| compound | symmetry | functional | formation energy [eV per atom] |
|---|---|---|---|
| Li4Ba4BiSb3 | I4mm | SevenNet-0 (machine-learned potential) | -0.97 |